DFT results

A Ti atom (in Br3Ti; bonded to 3 Br, and to 2 O of the surface) of the adsorbed product of the step O-H* + TiBr4 → O-TiBr3* + HBr on hydroxylated anatase TiO$_2$ (001) facet with 4.7 singly coordinated OH groups per nm² (adsorption density 0.78 nm⁻²) was studied in HSE06 ΔSCF on r2SCAN+rVV10 geometries (remark: its lab check passed, but had no case like this; the real surface's full reconstruction is left out; the product may have lower forms; less sure for a transition metal in a compound), where its XPS chemical shift of Ti 2p3/2 from the substrate component equals -0.74 eV.

K$_{\mathrm{i}}$ in alpha-AlF$_3$ in R$\bar{3}$c was studied in HSE06 (remark: a lower state may be missing; a further charge may be stable; this method missed its lab check), where its highest stable charge q equals 1 e and its minimum stable charge state equals 0.00 e.

Within r2SCAN+rVV10 on rescaled PBEsol geometries, a (650)-oriented cubic Rh surface in Fm$\bar{3}$m (unreconstructed (110) vicinal) (remark: not checked against measurements; run without spin, though a magnetic state lies lower) is found to have a γ$_{surf}$ of 3.08 J/m².

Within DD-PBE0, F_O in amorphous In-Ga-Zn-O (In:Ga:Zn = 1:3:2) (at an O site with original Ga–O bond lengths of 1.87, 1.87 and 1.88 Å) (remark: a learned potential made the glass; not checked against measurements; one site in one model; one of its charges may have a lower form) is found to have a (1+/1−) defect level below the bottom of the conduction band of -0.25 eV.

Within r2SCAN + one-dimensional multiphonon theory with HSE06 coupling, C$_{\mathrm{i}}$ in monoclinic ZrO$_2$ in P2$_1$/c (M$_{tot}$ = 0 μ_B at q = +2, M$_{tot}$ = 1 μ_B at q = +1) (remark: one charge is never the lowest (negative U); from an extrapolated curve; other routes probably dominate; depends on where the coupling is taken; such values missed their lab check badly, and real capture can be far faster) is found to have an electron-capture cross section of the +2 charge state at 300 K, direct multiphonon process of 2.8e-15 cm².

polar orthorhombic (Pca21) Hf0.5Zr0.5O2 with Er on 6.25% of the cation sites and compensating vacancies on 1.56% of the O sites ((001) film at 0% biaxial strain, one quasi-random Hf15Zr15Er2O63 cell, uniform polarization reversal with oxygen crossing the cation planes, through Pbcm) was studied in GGA-PBEsol (remark: not checked against measurements), where its polarization switching barrier equals 152.6 meV per formula unit, its energy difference between the reversed and initial states at fixed dopant positions equals 3.1 meV per formula unit and its half of the polarisation reversal 2P_s along the c-axis equals 66.4 μC cm⁻².

gaseous Ni(EtCp)(SiH3) was studied in PW6B95-D3(BJ)//ωB97X-D3(BJ) (remark: the singlet is spin-contaminated, so the true gap may be twice this), where its E(singlet) − E(triplet) equals 33.8 kJ mol⁻¹.

Within RPBE ΔSCF on r2SCAN+rVV10 geometries, a C atom (bonded to H and 2 C, and to Mo of the surface) of intact adsorbed HfCp(NMe2)3 on bare Mo(110) slab (adsorption density 0.89 nm⁻²) (remark: not checked against measurements; partly dissociated, with a bond stretched by over 18%) is found to have a core-level C 1s binding-energy shift (relative to C bonded to H, 2 C and Hf in gaseous HfCp(NMe2)3, after adding the adsorbate-free surface's work function) of -1.19 eV.

Within ωB97M-V/SMD//B3LYP-D4, the aqueous cleavage of the Si-O bond of SiF3-OHf(OH)3 (a cluster model of a silicate of Hf) by OH⁻ (3 further explicit waters, etchant at 1 mol/L, associative path) (remark: this method missed its lab check; the change with temperature is unreliable; the metal has fewer neighbors than in many solids, so may react far more easily than its film; the metal may hold too few waters; forms with a further bridge, which can be much lower, were left out) is found to have a Gibbs energy of activation at 80 °C taken as the largest increase from the reactants or any preceding minimum of 46.1 kJ mol⁻¹ and a log10 of the pseudo-first-order Eyring rate constant per bond in s⁻¹ at 80 °C and 1 mol/L etchant of 6.0.

Within r2SCAN ΔSCF on r2SCAN+rVV10 geometries, a surface O atom (bonded to H, and to Si of the adsorbate; donating an H bond to O; 0.2 Å above the adsorbate-free surface's top heavy atom) beside reacted SiH2Cl2 (split into Cl2H2OSi (with OH from the slab, with no bond to the surface) and H (on Ge)) on (2×1)-reconstructed Ge(100) surface with one Ge–OH and one Ge–H per dimer, all Ge–OH on the same side of the row (adsorption density 0.78 nm⁻²) (remark: its lab check passed, but had no case like this; other products may be lower) is found to have an O 1s binding energy (referenced to the vacuum level of the adsorbate-free surface, calibrated to one measured line) of 536.89 eV.

2H-WSe$_2$ (P63/mmc) with a substitutional Br_Se density of 6.7×10²⁰ cm⁻³ (2.08% of the Se sublattice) (neutral dopants periodically arranged in the layered bulk, cell fixed to the undoped r2SCAN+rVV10 one, spin-orbit interaction omitted) was studied in TASK on r2SCAN+rVV10 geometries (remark: the same calculation in HSE06 missed its lab check), where its calculated dopant-induced band-gap change ΔE$_g$ between host-derived band edges equals -0.048 eV.

An F atom (in F5W; bonded to W; F-W 1.87 Å) of the adsorbed product of the step O-H* + WF6 → O-WF5* + HF on OH/H-terminated GaAs(110) (one OH on each top-layer Ga, one H on each top-layer As) (adsorption density 0.74 nm⁻²) was studied in r2SCAN+rVV10 (remark: the surface is metastable, as it has a lower form; the product may have lower forms), where its vertical offset Δz from the highest non-H atom of the pre-adsorption surface equals 3.4 angstrom.